With r2SCAN, we obtain for SnGaBa (P3m1) a barium 5p occupation number per atom of 6.0, an occupied Ba 5p band center relative to the Fermi level of -13.94 eV, a gallium 4s occupation number per atom of 1.3, an occupied Ga 4s band center relative to the Fermi level of -6.46 eV, a gallium 4p occupation number per atom of 2.6 and an occupied Ga 4p band center relative to the Fermi level of -2.58 eV.